[LAK on r²SCAN geometries] non-crystalline InGaZnO4, O atom (bonded to 1 Ga and 2 Zn; to 1 Ga and 3 Zn without the defect; 3.96 Å from the defect) at an O vacancy holding one H (charge +1; as H on metal; the missing O was bonded to 1 In, 1 Ga and 2 Zn; nearest metals Ga at 1.9 Å, Zn at 2.3 Å, Zn at 2.4 Å, In at 2.5 Å and Zn at 3.2 Å) (remark: such values missed their lab check; a learned potential made the glass; the sign means little, as η is near 1): oxygen-17 quadrupolar coupling C_Q = 4.89 MHz
[DFT-r2SCAN] a-InGaZnO (In:Ga:Zn = 4:1:1), O atom (bonded to 2 In, 1 Ga and 1 Zn; 3.49 Å from the defect) at an O vacancy (charge +2; the missing O was bonded to 3 In and 1 Zn; nearest metals In at 2.3 Å, In at 2.4 Å, In at 2.4 Å, Zn at 2.7 Å and Ga at 3.6 Å) (remark: such values missed their lab check; a learned potential made the glass; includes a lasting rearrangement of the glass): oxygen-17 quadrupolar coupling C_Q = -1.29 MHz, quadrupole asymmetry parameter η = 0.89
[HSE06 on r²SCAN geometries] a-InGaZnO (In:Ga:Zn = 1:1:2), O atom (neighbours Zn at 1.96 Å (which has 4 O), Zn at 1.98 Å (4 O), Zn at 2.01 Å (4 O), In at 2.20 Å (6 O); 2.57 Å from the defect) at an O vacancy (charge 0; the missing O was bonded to 1 Ga and 3 Zn; nearest metals Ga at 1.4 Å, Zn at 1.7 Å, Zn at 2.0 Å, Zn at 2.2 Å and In at 2.9 Å) (remark: such values missed their lab check; a learned potential made the glass): oxygen-17 quadrupolar coupling C_Q = -1.47 MHz, quadrupole asymmetry parameter η = 0.83
[DFT-r2SCAN] amorphous In-Ga-Zn oxide (In:Ga:Zn = 2:1:1), O atom (bonded to 3 In and 1 Zn; 3.88 Å from the defect) at an O vacancy (charge +2; the missing O was bonded to 2 In and 2 Zn; nearest metals Zn at 2.2 Å, Zn at 2.4 Å, In at 2.5 Å, In at 2.7 Å and Ga at 2.9 Å) (remark: such values missed their lab check; a learned potential made the glass; includes a lasting rearrangement of the glass): oxygen-17 quadrupolar coupling C_Q = 1.61 MHz, quadrupole asymmetry parameter η = 0.70
[LAK on r²SCAN geometries] a-InGaZnO (In:Ga:Zn = 3:1:2), O atom (bonded to 1 In, 1 Ga and 1 Zn; 3.70 Å from the defect) at an O vacancy holding one H (charge -1; as H on metal; the missing O was bonded to 4 In; nearest metals In at 1.9 Å, In at 2.0 Å, In at 2.3 Å, In at 2.3 Å and Ga at 3.5 Å) (remark: such values missed their lab check; a learned potential made the glass; metals trap two of the electrons, and in HSE06 such forms are almost never as stable as charge +1): oxygen-17 quadrupolar coupling C_Q = 3.60 MHz
[LAK on r²SCAN geometries] amorphous In-Ga-Zn oxide (In:Ga:Zn = 5:1:3), O atom (bonded to 3 In and 1 Zn at 1.86 to 2.33 Å), defect-free, quenched sample 3 (remark: such values missed their lab check; a learned potential made the glass; the sign means little, as η is near 1): oxygen-17 quadrupolar coupling C_Q = 1.42 MHz
[LAK on r²SCAN geometries] amorphous In-Ga-Zn oxide (In:Ga:Zn = 1:2:1), O atom (bonded to 1 In and 2 Ga; 3.52 Å from the defect) at interstitial H (charge +1; as a hydroxyl; nearest metals Zn at 2.5 Å, Zn at 2.5 Å, Zn at 2.5 Å, Ga at 3.2 Å and Ga at 3.2 Å) (remark: such values missed their lab check; a learned potential made the glass): oxygen-17 quadrupolar coupling C_Q = 5.49 MHz
[HSE06 on r²SCAN geometries] amorphous indium-zinc oxide (1:2 In:Zn), O atom (bonded to 2 In and 1 Zn; 3.52 Å from the defect) at interstitial H (charge -1; as a hydroxyl; nearest metals Zn at 2.5 Å, Zn at 2.5 Å, In at 2.5 Å, Zn at 2.6 Å and Zn at 2.8 Å) (remark: such values missed their lab check; a learned potential made the glass; metals trap two of the electrons, and in HSE06 such forms are almost never as stable as charge +1): oxygen-17 quadrupolar coupling C_Q = 4.72 MHz